Computed values

Compound, Symmetry, Theory, Magnetic moment [Bohr magnetons per atom]
Ce2CuSbS5, Ima2, r²SCAN, 0.0
MnHf3Se6, R-3, r²SCAN, 0.0
Cl8CoTl6, "R-3m, no. 166", r2SCAN+U+rVV10, 0.2
Al4La3Ni4, "I-43m, no. 217", r²SCAN, 0.1